PBEsol gives a (010)-oriented surface of Fe3B (Pnma) (13.0 Å thick film) a mean nearest-neighbour (NN) spacing of 2.039 Å, a slab thickness between the outermost nuclei of 12.20 Å and a minimum interatomic distance of 2.014 Å.
PBEsol gives the (010) surface of DyNbO4 (C2/c) (5.5 Å film) a mean nearest-neighbour (NN) spacing of 1.904 Å, a slab thickness between the outermost nuclei of 4.619 Å and a minimum interatomic distance of 1.836 Å.
r2SCAN predicts that a (11-20)-oriented surface of Sc2C (R-3m) (13.2 Å thick film) has a mean nearest-neighbour (NN) spacing of 2.202 Å, a slab thickness between the outermost nuclei of 11.47 Å and a minimum interatomic distance of 2.125 Å.
PBEsol gives a slab model of the (101) surface of NiCuIn4 (thickness ≈ 7 Å, indexed as {111} in the underlying cubic cell, Sn substituted for the outermost In) a mean nearest-neighbour (NN) spacing of 2.633 Å, a thickness between the outermost atoms of 5.325 Å and a minimum distance d_min from a substitution site to any atom in the rest of the slab of 2.576 Å.
r2SCAN predicts that the (100) surface of NbPd4 (I4/m) (12.5 Å film) has a mean nearest-neighbour (NN) spacing of 2.697 Å, a slab thickness between the outermost nuclei of 11.77 Å and a minimum interatomic distance of 2.647 Å.
r2SCAN gives the (11-20) surface of PdNi5 (P-6m2) (3.8 Å film) a mean nearest-neighbour (NN) spacing of 2.335 Å, a slab thickness between the outermost nuclei of 2.863 Å and a minimum interatomic distance of 2.234 Å.
r2SCAN gives a (110)-oriented surface of BiO2 (C2/c) (10.7 Å thick film) a mean nearest-neighbour (NN) spacing of 2.103 Å, a slab thickness between the outermost nuclei of 9.958 Å and a minimum interatomic distance of 2.045 Å.
r2SCAN predicts that a (001)-oriented surface of Ta6W5Al (Immm) (20.5 Å thick film) has a mean nearest-neighbour (NN) spacing of 2.750 Å, a slab thickness between the outermost nuclei of 18.26 Å and a minimum interatomic distance of 2.669 Å.
HSE06 gives a (11-20)-oriented surface of Sr3SSe2 (P-3m1) (6.5 Å thick film) a mean nearest-neighbour (NN) spacing of 3.020 Å, a slab thickness between the outermost nuclei of 4.457 Å and a minimum interatomic distance of 2.948 Å.
r2SCAN gives a (11-20)-oriented surface of PtPd5 (P-6m2) (6.8 Å thick film) a mean nearest-neighbour (NN) spacing of 2.632 Å, a slab thickness between the outermost nuclei of 5.321 Å and a minimum interatomic distance of 2.545 Å.
PBEsol predicts that a (10-10)-oriented surface of LiInSe2 (R-3m) (6.7 Å thick film) has a mean nearest-neighbour (NN) spacing of 2.551 Å, a slab thickness between the outermost nuclei of 10.22 Å and a minimum interatomic distance of 2.474 Å.
HSE06 predicts that the (11-20) surface of ZnAlAsS (R3m) (9.8 Å film) has a mean nearest-neighbour (NN) spacing of 2.330 Å, a slab thickness between the outermost nuclei of 8.509 Å and a minimum interatomic distance of 2.227 Å.
r2SCAN gives the (001) surface of Sc3Zn4Al2 (C2/m) (7.3 Å film) a mean nearest-neighbour (NN) spacing of 2.621 Å, a slab thickness between the outermost nuclei of 5.262 Å and a minimum interatomic distance of 2.498 Å.
HSE06 predicts that a (100)-oriented surface of K2CdGeSe4 (I-4) (11.3 Å thick film) has a mean nearest-neighbour (NN) spacing of 2.622 Å, a slab thickness between the outermost nuclei of 10.31 Å and a minimum interatomic distance of 2.281 Å.
PBEsol predicts that a slab model of the (001) surface of Na2TiO3 (ca. 8 Å thick, outermost sodium exchanged for potassium) has a mean nearest-neighbour (NN) spacing of 1.977 Å, a thickness between the outermost atoms of 8.167 Å and a minimum distance d_min from a substitution site to any atom in the rest of the slab of 2.522 Å.
r2SCAN predicts that the (101) surface of Y3Pd2Al (P4/mmm) (9.9 Å film) has a mean nearest-neighbour (NN) spacing of 2.923 Å, a slab thickness between the outermost nuclei of 8.659 Å and a minimum interatomic distance of 2.844 Å.
HSE06 predicts that a (010)-oriented surface of Sc3GaN4 (C2/m) (4.7 Å thick film) has a mean nearest-neighbour (NN) spacing of 2.005 Å, a slab thickness between the outermost nuclei of 3.074 Å and a minimum interatomic distance of 1.850 Å.
r2SCAN gives a (010)-oriented surface of YHfNi2Al4 (Amm2) (6.1 Å thick film) a mean nearest-neighbour (NN) spacing of 2.478 Å, a slab thickness between the outermost nuclei of 4.463 Å and a minimum interatomic distance of 2.398 Å.
r2SCAN gives the (100) surface of BaGaAl (P4/nmm) (8.9 Å film) a mean nearest-neighbour (NN) spacing of 2.917 Å, a slab thickness between the outermost nuclei of 7.152 Å and a minimum interatomic distance of 2.675 Å.
r2SCAN gives a (001)-oriented surface of CaGaAl2 (Pnma) (5.6 Å thick film) a mean nearest-neighbour (NN) spacing of 2.700 Å, a slab thickness between the outermost nuclei of 3.979 Å and a minimum interatomic distance of 2.537 Å.
HSE06 predicts that a (11-20)-oriented surface of MgHgTe2 (P3m1) (4.6 Å thick film) has a mean nearest-neighbour (NN) spacing of 2.735 Å, a slab thickness between the outermost nuclei of 2.822 Å and a minimum interatomic distance of 2.724 Å.
HSE06 predicts that a (100)-oriented surface of CuTa2O6 (Imm2) (5.7 Å thick film) has a mean nearest-neighbour (NN) spacing of 1.841 Å, a slab thickness between the outermost nuclei of 4.870 Å and a minimum interatomic distance of 1.806 Å.
PBEsol gives a slab model of the (100) surface of LaPdGe2Si (thickness ≈ 11 Å, indices referred to the ordered cell, Y substituted for the outermost La) a mean nearest-neighbour (NN) spacing of 2.568 Å, a thickness between the outermost atoms of 9.214 Å and a minimum distance d_min from a substitution site to any atom in the rest of the slab of 2.931 Å.
r2SCAN predicts that the (010) surface of HT-TiPtGe (Pnma) (5.8 Å film) has a mean nearest-neighbour (NN) spacing of 2.507 Å, a slab thickness between the outermost nuclei of 4.451 Å and a minimum interatomic distance of 2.385 Å.